At the r²SCAN+rVV10 level, Cs3Sb2Br9 (P-3m1) shows an elongation of the equilibrium shape of 1, a flatness of the equilibrium shape of 1.21, a share of the equilibrium shape on its main form of face of 46 %, a mean surface energy of the equilibrium shape of 0.17 J/m², a formation energy of a 5 nm particle of -1.297 eV per atom and a sphericity of the equilibrium shape of 0.89.